DFT results

We ran r2SCAN meta-GGA on a vacant oxygen site near the boundary between the Al$_{2}$O$_{3}$ overlayer and arsenic-terminated In$_{0.5}$Ga$_{0.5}$As(001) (1.0 Å into the amorphous Al2O3 from interface 1, the upper As-terminated (001) face of In0.5Ga0.5As against Al2O3, total charge 0, reaction: the O vacancy + H2 → 2 H on its cations) (remark: one path at one site in one model; not checked against measurements) and found that its forward barrier is 0.52 eV.

When the gas-phase protolysis CoCp(CO)2 + HI → CoI(CO)2 + CpH is calculated with r2SCAN-D4//ωB97X-D3(BJ) (remark: the same calculation in ωB97M-V missed its lab check on activation energies), the activation enthalpy at 298 K (from separated reactants, triplet path) is 88.5 kJ/mol.

We ran DD-RSH-CAM on an interstitial C atom in alpha-Si$_{3}$N$_{4}$ (remark: a lower state may be missing; this method missed its lab check) and found that its transition level above valence band (+2/+1) is 2.32 eV, its transition level below conduction band (+2/+1) is 4.93 eV, its transition level above valence band (+1/0) is 2.84 eV, its transition level below conduction band (+1/0) is 4.41 eV, its transition level above valence band (0/-1) is 3.67 eV and its transition level below conduction band (0/-1) is 3.58 eV.

When a 4-atom Cu cluster on TiN(111), with a full layer of O in the places of the next N, and H on one O in three (unreacted with the surface) is calculated with r2SCAN+rVV10 (remark: this method missed its lab check; an idealized termination; the flat form isn't level), the energy of the heaped or upright form less the flat-lying form is -1.45 eV.